Computed values

In3 Sn3 Y10 (P-62m); r2SCAN meta-GGA; mean Bader charge (Y) 1.37 e; mean Bader charge (In) -2.31 e; mean Bader charge (Sn) -2.26 e